First-principles data

rhombohedral ZnZr(BO3)2 (R-3, rhombohedral), gap: G0W0 | the Bethe-Salpeter equation (on r2SCAN's bands) | S_1 exciton binding energy (BSE): 1.023 eV | energy offset ΔE of the lowest optically bright exciton from the lowest singlet state: 0.000 meV | energy spacing from the lowest singlet exciton (S_1) to the first nondark one: 0.000 meV | total oscillator strength density of the lowest-lying bright exciton: 0.33 per nm³ | oscillator strength f of the lowest-energy bright exciton, maximized over light polarization: 1.0 per nm³ | E(S_1) − E(T_1): 130.7 meV
GaSeCl (P21/m) | the Bethe-Salpeter equation (on r2SCAN's bands) | S_1 exciton binding energy (BSE): 0.617 eV | energy offset ΔE of the lowest optically bright exciton from the lowest singlet state: 440 meV | E(S_1) − E(T_1): 289.3 meV